Calculated properties

- Ca3Ag2Sn2P4 [P-3m1]: HSE06 (remark: doubtful: it includes the strain energy of another functional's geometry) formation energy per atom -0.6 eV/atom
- Sc2FeAl4Ga2 [I4/mmm]: PBEsol formation energy per atom -0.5 eV/atom
- triclinic Rb2BaZn2S4 [No. 2], P-1 order with 25% unlike pairs: r2SCAN formation energy per atom -1.4 eV/atom
- Rh3Pt [I4/mmm]: PBEsol formation energy per atom 0.0 eV/atom